Within r²SCAN, Ag5Au4Zn (P-1) is found to have a field gradient Vzz (Zn) of 1.50 ×10²¹ V/m², a field gradient's asymmetry (Zn) of 0.45, a quadrupole coupling size (Zn) of 4.42 MHz and a highest NQR line (Zn) of 1.28 MHz.
orthorhombic La₂SbTe (Pmmn) was studied in r2SCAN+rVV10, where its field gradient Vzz (Sb) equals 2.24 ×10²¹ V/m², its field gradient's asymmetry (Sb) equals 0.69, its quadrupole coupling size (Sb) equals 29.4 MHz, its highest NQR line (Sb) equals 8.19 MHz, its field gradient Vzz (Te) equals 1.35 ×10²¹ V/m² and its field gradient's asymmetry (Te) equals 0.66.
Na2LiInSb2 (Ibam) was studied in r2SCAN+rVV10, where its field gradient Vzz (Sb) equals -23.0 ×10²¹ V/m², its field gradient's asymmetry (Sb) equals 0.13, its quadrupole coupling size (Sb) equals 301 MHz and its highest NQR line (Sb) equals 90.1 MHz.
Within r²SCAN, rhombohedral LaNi₃Al₉ (R32) is found to have a field gradient Vzz (La) of -1.41 ×10²¹ V/m², a field gradient's asymmetry (La) of 0.00, a quadrupole coupling size (La) of 7.01 MHz, a highest NQR line (La) of 1.50 MHz, a field gradient Vzz (Ni) of 0.71 ×10²¹ V/m² and a field gradient's asymmetry (Ni) of 0.17.
Within r²SCAN, monoclinic AcIO₅ (C2/c) is found to have a field gradient Vzz (Ac) of -10.1 ×10²¹ V/m², a field gradient's asymmetry (Ac) of 0.69, a field gradient Vzz (I) of 28.3 ×10²¹ V/m², a field gradient's asymmetry (I) of 0.57, a quadrupole coupling size (I) of 470 MHz and a highest NQR line (I) of 133 MHz.
Within r²SCAN, orthorhombic GdMoC₂ (Pnma) is found to have a field gradient Vzz (Gd) of -4.86 ×10²¹ V/m², a field gradient's asymmetry (Gd) of 0.54, a quadrupole coupling size (Gd) of 149 MHz, a highest NQR line (Gd) of 78.1 MHz, a field gradient Vzz (Mo) of -6.21 ×10²¹ V/m² and a field gradient's asymmetry (Mo) of 0.88.
Ba3Ga2SnO8 (P-3m1) was studied in r²SCAN, where its field gradient Vzz (Ga) equals -10.1 ×10²¹ V/m², its field gradient's asymmetry (Ga) equals 0.00, its quadrupole coupling size (Ga) equals 41.7 MHz, its highest NQR line (Ga) equals 20.8 MHz, its field gradient Vzz (Sn) equals -1.15 ×10²¹ V/m² and its field gradient's asymmetry (Sn) equals 0.00.
trigonal RbMgScBr₆ (P-31c) was studied in r2SCAN+rVV10, where its field gradient Vzz (Rb) equals -2.42 ×10²¹ V/m², its field gradient's asymmetry (Rb) equals 0.00, its quadrupole coupling size (Rb) equals 7.81 MHz, its highest NQR line (Rb) equals 3.90 MHz, its field gradient Vzz (Mg) equals -0.052 ×10²¹ V/m² and its field gradient's asymmetry (Mg) equals 0.00.